formula	system	theory	remark	⁶⁷Zn quadrupolar coupling constant C_Q [MHz]
amorphous oxide with a metal composition of In:Ga:Zn = 5:1:3	Zn atom (bonded to 4 O; 2.27 Å from the defect) at an O vacancy holding two H (charge +2; as one H on metal and a hydroxyl; the missing O was bonded to 2 In, 1 Ga and 1 Zn; nearest metals In at 2.2 Å, Zn at 2.2 Å, In at 2.3 Å, Ga at 2.3 Å and In at 3.4 Å)	LAK on r2SCAN geometries	such values missed their lab check; a learned potential made the glass	-22.4